compound	system	functional	emission FWHM at 300 K for electron capture in charge state 0 [eV]
B-niobium(V) oxide	Sr substitutional on Nb	DD-RSH-CAM	0.90